Cu7La8O19 (#15)
functional: r2SCAN
C46: -1.2 GPa

RbC4O2N2H3S (#12)
functional: r2SCAN
C11: 20.0 GPa
C12: 5.5 GPa
C13: 12.0 GPa
C22: 85.7 GPa
C23: 14.1 GPa
C33: 36.0 GPa